- amorphous InGaZnO4 (cooled at 3 K/ps), In atom (bonded to 6 O; 2.75 Å from the defect) at interstitial H (charge +1; as a hydroxyl; nearest metals Zn at 2.6 Å, Ga at 2.6 Å, Zn at 2.7 Å, In at 2.8 Å and In at 3.2 Å): LAK on r2SCAN geometries (remark: such values missed their lab check, which had only other elements; a learned potential made the glass; includes a lasting rearrangement of the glass) ¹¹⁵In nuclear quadrupole coupling constant (C_Q) 206 MHz
- La(C2O4)(H2O)7⁺ (aq), capped square antiprismatic, singlet, ligand bound by 2 carboxyl O; ligand, in any protonation state: oxalate: B3LYP-D4/C-PCM with no outer waters length of the shortest bond between La and a carboxyl O of the ligand 2.531 angstrom, maximum La–O(carboxyl) bond distance 2.539 angstrom, shortest La–O(aqua) bond length 2.662 angstrom, longest La–water bond distance 2.699 angstrom
- cubic SeZn [F-43m], 1/2[1-10](111) slip, glide-type plane, not shuffle: LDA on r2SCAN geometries (remark: not checked against measurements) unstable SFE with both in-plane and out-of-plane relaxation 820 mJ/m²
- the reaction TiBr4(g) + 7/3 Al(CH3)2Cl(g) + 7/2 H2(g) → TiAl(s) + 4/3 AlBr3(g) + 14/3 CH4(g) + 7/3 HCl(g): optB88-vdW//rev-vdW-DF2 (remark: this method missed its lab check, putting depositions too far uphill) ΔEel for the reaction 0.15 eV, Gibbs free energy change at 200 °C for gaseous reactants and products each at 1 bar 0.10 eV, Gibbs free energy change at 300 °C for gaseous reactants and products each at 1 bar 0.02 eV, Gibbs free energy change at 400 °C for gaseous reactants and products each at 1 bar -0.05 eV
- dipolar dissociation (DD) channel e⁻ + GeCl2(OH)2 → Cl⁻ + [GeCl(OH)2]⁺ + e⁻ (gas phase): B2GP-PLYP-D3(BJ)//ωB97X-D3(BJ) (remark: not checked against measurements) thermochemical threshold at 0 K 8.39 eV
- an O vacancy near the interface of SiO2 on Si3N4, 5.1 Å into the amorphous SiO2 from interface 1, at a site bonded to 2 Si: DFT (r2SCAN) (remark: one site in one model; includes a wider rearrangement of the stack; not converged with the cell's size; the same calculation in HSE06 missed its lab check) defect effective U parameter centered on charge state +1 0.25 eV
- β-N4Si3, point defect Sn_{Si}, total magnetization (μB): 1 for q = -1, 0 for q = -2: HISS (remark: one charge is never the lowest (negative U); it has rearranged away from the named sites; such values missed their lab check) vertical excitation energy from the defect level to the CBM, initial charge state -2 4.05 eV, vertical emission energy for recombination of a valence band hole with the defect in charge state -2 2.57 eV
- monoclinic C9La7Os4 [C2/m], r2SCAN-optimized geometry with lattice parameters b < c < a: hybrid DFT (HSE06) Fermi velocity averaged over the Fermi surface 2.82 ×10⁵ m/s
- otherwise clean Ge(001) surface in its 2×1 reconstruction under +1.5% in-plane strain, reaction SiH2* → SiH* + H* (decomposition of an adsorbed fragment; the group's H moves to a surface Ge atom that is bonded to its site) bridging neighbouring atoms of two dimers in one row (Ge and Ge), A = 2.64 nm² per surface cell: r2SCAN+rVV10 (remark: not checked against measurements; a state with two lone dangling bonds may have a lower, spin-polarized form) energy of the products relative to the reactants 0.30 eV
- the gas-phase reaction HF + cyclo[CH2SiH2CH2SiH2] → CH3SiH2CH2SiH2F, second reactant: a molecular model of a carbosilane ring of two Si; surface modeled: a low-k organosilicate: ωB97X-D3(BJ) ΔrS(298 K, 1 bar) -106.3 J/(mol K), ZPE correction to ΔH_rxn 12.3 kJ/mol
- the gas-phase dissociation SnCl(NH2)2 → Sn(NH2)2 + Cl: ωB97M-V//ωB97X-D3(BJ) (remark: not checked against measurements) bond cleavage energy at 0 K 2.06 eV
- non-crystalline Al2O3 layer over a non-crystalline InGaZn4O7 underlayer, O atom (bonded to 3 Al at 1.77 to 1.94 Å; 4.7 Å from the defect's centre; 3.6 Å into the amorphous Al2O3 from the interface) at an O vacancy with added 2 H (charge +4; 0.1 Å into the amorphous InGaZn4O7 from the interface) in a stack: PBEsol ΔSCF on HSE06 geometries (remark: atoms' shifts narrowly missed their lab check; one small model of the interface; includes a wider rearrangement of the stack; the passivant doesn't stay bonded at the defect) O 1s binding energy shift with respect to the same atom without the defect 1.65 eV, initial-state contribution to the O 1s core-level shift relative to the same atom without the defect 1.77 eV, O 1s ΔBE, final-state part (with defect minus without, same atom) -0.12 eV
- cubic AsB, point defect Sb_{As}, electrically neutral, 1x10^20 defects/cc: PBEsol (partly with r2SCAN force constants) + T-matrix and Boltzmann transport (remark: the same calculation in r2SCAN missed its lab check) lattice thermal conductivity at 300 K with defect scattering from the mass difference only 226 W/m·K, lattice thermal conductivity κL at 300 K including only the force-constant perturbation of the defect 659 W/m·K
- cubic RuSi [Pm-3m], point defect Ni_{Ru}: DFT (r2SCAN) (remark: not checked against measurements) formation energy relative to the most stable Ni site in the extreme Ru-rich limit, where a native defect has zero formation energy 0.00 eV, formation energy relative to the most stable Ni site in the extreme Si-rich limit, where a native defect has zero formation energy 0.00 eV, ΔEf relative to the most stable Ni site (midpoint chemical potentials) 0.00 eV
- gaseous W(PF3)2, name: bis(trifluorophosphine)tungsten: ωB97M-V//ωB97X-D3(BJ) W-centred 5d character of the orbital holding the additional electron in the structurally relaxed anion 82 %, P-centred 3p character of the orbital holding the additional electron in the structurally relaxed anion 11 %, F-centred 2p character of the orbital holding the additional electron in the structurally relaxed anion 4 %, r.m.s. radius of the attached electron's orbital in the geometry-optimised anion 1.6 angstrom
- 3C-GaP, point defect N_{P}, charge 0, Td symmetry, local vibrational mode: the only one, 3-fold degenerate: DFT (r2SCAN) ν_harm 479 cm-1, harmonic vibrational frequency (64-site supercell, single k-point) 486 cm-1, ν̃_harm (¹⁴N → ¹⁵N at the defect's N) 464 cm-1
- alpha-quartz GeO2 [P3121], C migration by the interstitial mechanism, path: the lowest for long-range travel along one line, charge 0: DFT-PBEsol (remark: a rival form or path lies close; not checked against measurements) migration volume (positive if pressure raises the barrier) 4.1 Å³, rate of change of the diffusion barrier with equibiaxial tensile strain in the (001) plane -95 meV/%, minimum strain derivative of the migration barrier over orientations, uniaxial stress along [100] (tensile strain positive) -41 meV/%, maximum strain derivative of the migration barrier over orientations, uniaxial stress along [100] (tensile strain positive) -16 meV/%
- 2,2,6,6-tetramethyl-3,5-heptanedione (enol) adsorbed on bare Cu2O(111), intact molecule, surface coverage 0.81 nm^-2: rev-vdW-DF2//r2SCAN+rVV10 (remark: at best metastable, as a reacted form is lower in r2SCAN+rVV10) energy of adsorption, negative when adsorption is favorable -1.20 eV
- bare W(110), reaction HfCp(OMe)3 → C8H13HfO3* + H* (by C-H scission; HfCp(OMe)3 = (cyclopentadienyl)trimethoxohafnium) at a full inhibitor layer of (dimethylamino)trimethylsilane (bound by SiMe3(NMe2) → SiC5H14N* + ½ H2; 2.0 per nm²), less one molecule per cell,, 1.48 nm² cell: r2SCAN+rVV10 Bader atomic charge of the C atom taking part in the reaction, at the transition state -0.49 e, Bader atomic charge of the H atom taking part in the reaction, at the transition state -0.11 e
- HfO2 (Pca2₁), in-plane lattice fixed to the polar phase's (101) plane at -1% biaxial strain, most stable orientation of this phase: HSE06 on r2SCAN+rVV10 geometries (remark: not checked against measurements) E_HOMO − E_HOMO(polar Pca2_1 film), anion-aligned 0.00 eV, anion-aligned conduction band edge, with the polar Pca21 film's conduction band edge as zero 0.00 eV
- wz-Ga0.75Sc0.25N with O impurities on 6.25% of anion lattice sites, compensated by vacancies on 2.08% of cation lattice sites, zero pressure, single Ga35Sc12N45O3 SQS realization, lowest switching path found with all atoms free to move independently, 48 f.u.: r2SCAN+rVV10 transition-state volume per cation 24.49 Å³, transition-state c/a ratio 1.596, calculated energy gap (at the transition state) 2.17 eV
- surface reaction Al(CH3)3Cl* + Ti(CH3)Cl2* ⟶ Ti(CH3)2Cl2* + Al(CH3)2Cl* on the Al-terminated Al3Ti(110) slab: optB88-vdW//rev-vdW-DF2 (remark: the same calculation in rev-vdW-DF2 missed its lab check; the saddle is only one stage's, and another may be higher; DFT didn't follow the whole path) energy barrier measured from the isolated adsorbed reactants 0.10 eV
- isolated neutral P–Ba atom pair, lowest state found, a positive value means Ba is the positive end of the dipole: scalar-relativistic r2SCAN electric dipole moment μ(r = 2 Å) 5.28 D, electric dipole moment μ(r = 2.2 Å) 7.26 D, electric dipole moment μ(r = 2.4 Å) 8.98 D
- aqueous cleavage of the Si-Si bond of SiH3-SiH3 (a cluster model of silicon) by OH⁻ with N(CH3)4⁺, 3 additional explicit water molecules, 1 M preassociated etchant, associative pathway: B3LYP-D4/C-PCM (remark: this method missed its lab check) increase in Gibbs energy at 25 °C across the pair of points setting the barrier in ωB97M-V 57.0 kJ/mol